{"formula": "Nb2 O5", "sg": "#65", "case": "+2% [001] uniaxial strain, lateral dimensions fixed", "xc": "DFT (PBEsol)", "mean nearest-neighbour (NN) spacing [Å]": 1.941, "d_min(Nb–first shell) [Å]": 1.898, "maximum distance from Nb to its first-shell neighbors [Å]": 2.208}
{"formula": "Cr1 O6 W1", "sg": "#123", "case": "-3% (001) biaxial strain, out-of-plane dimension fixed", "xc": "r2SCAN meta-GGA", "mean nearest-neighbour (NN) spacing [Å]": 1.786, "d_min(W–first shell) [Å]": 1.848, "maximum distance from W to its first-shell neighbors [Å]": 1.872}
{"formula": "Hf3ZrTa2N6", "sg": "C2", "case": "+2.4% uniaxial strain along [001], other dimensions held", "xc": "DFT (PBE)", "mean nearest-neighbour (NN) spacing [Å]": 2.242, "d_min(Hf–first shell) [Å]": 2.245, "maximum distance from Hf to its first-shell neighbors [Å]": 2.319}
{"formula": "Ga1 Sb1", "case": "sheet, fixed AlSb cell", "xc": "DFT (PBEsol)", "mean nearest-neighbour (NN) spacing [Å]": 2.776, "vertical distance between the top and bottom atoms [Å]": 6.138, "mean Ga-site bond distance (CN = 6) [Å]": 2.776}